DFT results

formula, space group, functional, DOS near E_F (about ±0.4 eV) [states/eV per atom]
AlPt₃Y₂, P6₃/mmc, GAM, 0.542